DFT results

| formula | symmetry | system | method | calculated band gap [eV] |
|---|---|---|---|---|
| Mn2PAs | Pmc21 | (010) surface, 11.8 Å film | AM05 | 0.00 |
| TiC | - | thin film exposing the (001) face, ca. 9 Å thick | r²SCAN | 0.00 |